Computed values

At the r2SCAN with semicore states level, a Zn atom (bonded to 5 O at 1.95 to 2.18 Å) in amorphous InGaZnO4 (defect-free, quenched sample 4) (remark: such values missed their lab check; a learned potential made the glass) shows a ⁶⁷Zn NMR quadrupolar coupling parameter C_Q of -17.4 MHz.